DFT results

| Compound | System | Theory | Remark | ΔG_ads (harmonic approximation, 200 °C, 10 Pa) [eV] | ΔG_ads (harmonic approximation, 300 °C, 10 Pa) [eV] | ΔG_ads (harmonic approximation, 400 °C, 10 Pa) [eV] |
|---|---|---|---|---|---|---|
| F adatom on Si-terminated NiSi2(111) | - | RPBE//rev-vdW-DF2 | the same calculation in rev-vdW-DF2 missed its lab check on binding energies | -4.00 | -3.79 | -3.58 |
| Al(Me-amd)Cl2 adsorbed on Al-terminated θ-CuAl2(001) | Me-amd: N,N'-dimethylacetamidinate | optB88-vdW//rev-vdW-DF2 | the same calculation in rev-vdW-DF2 missed its lab check on binding energies | -0.31 | 0.05 | 0.40 |
| I2 surface species on an WSi2(112) slab (tetragonal, Si-terminated) | - | RPBE//rev-vdW-DF2 | the same calculation in rev-vdW-DF2 missed its lab check on binding energies; some starts fell apart, so it may be short-lived | 0.39 | 0.62 | 0.85 |
| CH3CH(CH3)NCCHNC(CH3)CH3 adsorbed on the Co/Si-terminated CoSi(100) surface | - | rev-vdW-DF2 | this method missed its lab check on binding energies | -1.90 | -1.55 | -1.19 |
| cyclo[C(CH2CH3)CH2CH2CH2CH] adsorbed on Ni/Si-terminated NiSi(010) (axes b < a < c) | - | rev-vdW-DF2 | this method missed its lab check on binding energies | -0.49 | -0.19 | 0.10 |
| Rh(EtCp)(cod) adsorbed on Rh(111) | cod: 1,5-cyclooctadiene | r²SCAN+rVV10//rev-vdW-DF2 | the same calculation in rev-vdW-DF2 missed its lab check on binding energies; the slab's lower magnetic state isn't used | -0.63 | -0.35 | -0.08 |
| CH2CHCCH adsorbed on the Al/Co-terminated CoAl(110) surface | - | optB88-vdW//rev-vdW-DF2 | the same calculation in rev-vdW-DF2 missed its lab check on binding energies | -1.41 | -1.10 | -0.80 |
| Al(N(CH3)2)(CH3)2 adsorbed on Mo(321) | - | optB88-vdW//rev-vdW-DF2 | the same calculation in rev-vdW-DF2 missed its lab check on binding energies; some starts fell apart, so it may be short-lived | -1.48 | -1.18 | -0.87 |
| Al(CH3CH(CH2)CH3)F2 adsorbed on Al/Rh-terminated RhAl(110) | - | r²SCAN+rVV10//rev-vdW-DF2 | the same calculation in rev-vdW-DF2 missed its lab check on binding energies | -0.86 | -0.57 | -0.29 |
| SiO on the (111) surface of iridium | - | rev-vdW-DF2 | this method missed its lab check on binding energies | -1.76 | -1.53 | -1.29 |
| SiH2Cl2/CoSi2(111) (Si-terminated) | - | r²SCAN+rVV10//rev-vdW-DF2 | the same calculation in rev-vdW-DF2 missed its lab check on binding energies | 0.80 | 1.03 | 1.25 |
| RuI3/RuAl(100) (Al-terminated) | - | optB88-vdW//rev-vdW-DF2 | the same calculation in rev-vdW-DF2 missed its lab check on binding energies; some starts fell apart, so it may be short-lived | -4.28 | -3.98 | -3.69 |
| Br adatom on Si-terminated TaSi2(10-12) | - | RPBE//rev-vdW-DF2 | the same calculation in rev-vdW-DF2 missed its lab check on binding energies | -1.62 | -1.41 | -1.21 |
| CH3CH(CH3)CH3 adsorbed on Hf/N-terminated HfN(100) | - | rev-vdW-DF2 | this method missed its lab check on binding energies; the program warned about an electronic state | 0.71 | 0.94 | 1.16 |
| cyclo[CH2CH2CH2CHCH](ads) on W(110) | - | RPBE//rev-vdW-DF2 | the same calculation in rev-vdW-DF2 missed its lab check on binding energies | 0.61 | 0.89 | 1.17 |
| chd adsorbed on Ru/Si-terminated CsCl-type RuSi(110) | chd: 1,3-cyclohexadiene | rev-vdW-DF2 | this method missed its lab check on binding energies | -0.13 | 0.16 | 0.44 |
| HCN on the Si-terminated C49-TiSi2(021) surface (a < c < b) | - | rev-vdW-DF2 | this method missed its lab check on binding energies | -0.69 | -0.43 | -0.17 |
| CO adsorbed on Ru(10-11) | - | r²SCAN+rVV10//rev-vdW-DF2 | the same calculation in rev-vdW-DF2 missed its lab check on binding energies | -1.22 | -0.98 | -0.75 |
| N(CH3)3 adsorbed on the Al/Sc-terminated Al3Sc(111) surface | - | rev-vdW-DF2 | this method missed its lab check on binding energies | 0.24 | 0.49 | 0.73 |
| AlCp adsorbed on Al/Ir-terminated IrAl(110) | - | optB88-vdW//rev-vdW-DF2 | the same calculation in rev-vdW-DF2 missed its lab check on binding energies | -2.02 | -1.77 | -1.53 |
| SiH2F2 adsorbed at the Si-terminated (011) face of MnP-structured RhSi, with axes b < a < c | - | rev-vdW-DF2 | this method missed its lab check on binding energies; some starts fell apart, so it may be short-lived | 0.63 | 0.87 | 1.10 |
| SiCl4/MoSi2(10-11) (hexagonal phase, Si termination) | - | optB88-vdW//rev-vdW-DF2 | the same calculation in rev-vdW-DF2 missed its lab check on binding energies | 0.64 | 0.87 | 1.09 |
| HBr adsorbed on Al-terminated Al3Ta(110) | - | optB88-vdW//rev-vdW-DF2 | the same calculation in rev-vdW-DF2 missed its lab check on binding energies | 0.64 | 0.84 | 1.04 |
| Zn(C2H5)(hfac) adsorbed on Cu(111) | hfac: hexafluoroacetylacetonate | r²SCAN+rVV10//rev-vdW-DF2 | the same calculation in rev-vdW-DF2 missed its lab check on binding energies | -0.22 | 0.06 | 0.34 |
| CH3C(CH2)OH on the (0001) surface of cobalt | - | optB88-vdW//rev-vdW-DF2 | the same calculation in rev-vdW-DF2 missed its lab check on binding energies | 0.24 | 0.52 | 0.80 |
| Al(CH3)I2/γ-TiAl(110) (Al-terminated) | - | optB88-vdW//rev-vdW-DF2 | the same calculation in rev-vdW-DF2 missed its lab check on binding energies; some starts fell apart, so it may be short-lived | -0.54 | -0.26 | 0.01 |
| CH3C(CH2)NH2 adsorbed on the Al/Ni-terminated NiAl(110) surface | - | optB88-vdW//rev-vdW-DF2 | the same calculation in rev-vdW-DF2 missed its lab check on binding energies | 0.31 | 0.56 | 0.81 |
| CH2CHCCH on the silicon-terminated PtSi(011) surface, Miller index referred to axes b < a < c | - | RPBE//rev-vdW-DF2 | the same calculation in rev-vdW-DF2 missed its lab check on binding energies | -0.67 | -0.38 | -0.09 |
| CH2NH adsorbed on Sc/Si-terminated ScSi(010) (axes c < a < b) | - | RPBE//rev-vdW-DF2 | the same calculation in rev-vdW-DF2 missed its lab check on binding energies | 0.05 | 0.30 | 0.55 |
| SiBr4 adsorbed on Si-terminated ZrSi2(021) (axes c < a < b) | - | rev-vdW-DF2 | this method missed its lab check on binding energies | 0.78 | 1.03 | 1.28 |
| SiCl2F2 adsorbed on Si-terminated Mo3Si(110) | - | optB88-vdW//rev-vdW-DF2 | the same calculation in rev-vdW-DF2 missed its lab check on binding energies | 0.76 | 1.00 | 1.23 |